DFT results

HSE06 on r2SCAN geometries gives an O atom (bonded to 2 In, 1 Ga and 1 Zn; to 3 In and 1 Zn without the defect; 3.80 Å from the defect) at an O vacancy holding one H (charge -1; as H on metal; the missing O was bonded to 3 In and 1 Zn; nearest metals Zn at 1.5 Å, Zn at 1.7 Å, Zn at 1.8 Å, Zn at 2.4 Å and Zn at 3.2 Å) in InGaZnO4 in the amorphous phase (remark: such values missed their lab check; a learned potential made the glass; metals trap two of the electrons, and in HSE06 such forms are almost never as stable as charge +1; includes a lasting rearrangement of the glass) a ¹⁷O quadrupolar coupling constant C_Q of 2.55 MHz.